{"compound": "C4H6Cl2CuN2O2", "space_group": "Pc", "method": "r2SCAN+rVV10", "effective hole mass parallel to a [mₑ]": 11, "effective mass of holes along c* [mₑ]": 20, "mh* (∥ b) [mₑ]": 34}
{"compound": "SrHgTi₂O₆", "space_group": "C2/c, no. 15", "method": "r²SCAN", "mean Sr Bader volume [Å3]": 17.4, "mean Hg Bader volume [Å3]": 22.4, "mean Ti Bader volume [Å3]": 7.9, "mean O Bader volume [Å3]": 16.2}
{"compound": "La₂Zn₂Ge", "space_group": "C2/m, no. 12", "method": "r²SCAN", "dNN(Zn–Ge) [Å]": 2.57, "dNN(La–Zn) [Å]": 3.13}
{"compound": "TiCrB₄", "space_group": "Immm, no. 71", "method": "r²SCAN", "⟨q_Bader⟩(Ti) [e]": 1.55, "⟨q_Bader⟩(Cr) [e]": 1.09, "⟨q_Bader⟩(B) [e]": -0.66}
{"compound": "AgGa₂Al₃", "space_group": "C2/m, no. 12", "method": "r²SCAN", "Ag 4d orbital occupancy per atom": 9.7, "silver 4d band centre (filled states only, Fermi level at zero) [eV]": -5.93, "Ga 4s orbital occupancy per atom": 1.2, "gallium 4s band centre (filled states only, Fermi level at zero) [eV]": -5.89, "Ga 4p orbital occupancy per atom": 2.1, "gallium 4p band centre (filled states only, Fermi level at zero) [eV]": -4.44}
{"compound": "Ba₇Pd₄Pt", "space_group": "Cm, no. 8", "method": "r²SCAN", "dNN(Ba–Pt) [Å]": 3.11, "dNN(Ba–Pd) [Å]": 3.14}
{"compound": "YVF₇", "space_group": "P2₁/c, no. 14", "method": "r2SCAN+U", "calculated minimum vertical gap between the valence and conduction bands [eV]": 1.41}
{"compound": "MgAu₃", "space_group": "Cmcm, no. 63", "method": "r²SCAN", "44 component of the elastic stiffness tensor in Voigt notation [GPa]": 26.6, "55 component of the elastic stiffness tensor in Voigt notation [GPa]": 28.2, "66 component of the elastic stiffness tensor in Voigt notation [GPa]": 39.4}